Compound, Case, Method, Remark, Result
clean (110) surface of RuAl, "Mg atom (bonded to 4 C, and to 2 Ru of the surface) of intact adsorbed MgCp2, at a coverage of 1.00/nm²", r2SCAN+rVV10, "partly dissociated, with a bond stretched by over 18%; at best metastable, as a reacted form is lower", Mg-C bond length (min) 2.40 Å; longest Mg–C bond length 2.42 Å; Mg–Ru(surf) bond length 2.71 Å; perpendicular height above the outermost heavy atom of the adsorbate-free substrate 2.4 Å
(0001) face of beta-Si3N4 bearing 6.0 NH2 and 6.0 NH species per square nanometre, "Mg atom (in C5H5Mg; bonded to 2 C, and to 3 N of the surface) of the adsorbed product of the step N-H* + MgCp2 → N-Mg(C5H5)* + CpH, at a coverage of 0.67/nm²", r2SCAN+rVV10, the product may have lower forms, Mg-C bond length (min) 2.33 Å; longest Mg–C bond length 2.38 Å; closest Mg–N contact distance to the surface 2.00 Å; longest Mg–N(surf) bond length 2.28 Å; perpendicular height above the outermost heavy atom of the adsorbate-free substrate 0.1 Å